Within one-shot HSE06 on r2SCAN+rVV10 orbitals and geometries, a vacuum-separated ZrO2 (112) slab containing 8 cation planes and constructed from the tetragonal structure (space group P42/nmc) (indexed in a 3.6 × 3.6 × 5.2 Å basis, double-sided H2O adsorption, 4 per side per 37 Å² cell) (remark: not checked against measurements; it may have no barrier to the lower form; sensitive to the arrangement of H; only metastable; the k-mesh can miss a band edge) is found to have an electron affinity (from the bulk band edge, mean of both faces) of 1.29 eV.
Within one-shot HSE06 on r2SCAN+rVV10 orbitals and geometries, a vacuum-separated HfO2 (101) slab containing 5 cation planes and constructed from the tetragonal structure (space group P42/nmc) (indexed in a 3.6 × 3.6 × 5.2 Å basis, double-sided H2O adsorption, 2 per side per 45 Å² cell) (remark: not checked against measurements; it may have no barrier to the lower form; sensitive to the arrangement of H; only metastable; the k-mesh can miss a band edge) is found to have an electron affinity (from the bulk band edge, mean of both faces) of 1.73 eV.
Within one-shot HSE06 on r2SCAN+rVV10 orbitals and geometries, an isolated slab with 10 metal-atom layers built from bulk ferroelectric Pca21 Hf0.5Zr0.5O2 in the (110) orientation (c-axis polarization, alternating hafnium and zirconium planes, uncovered surfaces) (remark: not checked against measurements; the k-mesh can miss a band edge) is found to have an electron affinity (from the bulk band edge, mean of both faces) of 1.08 eV.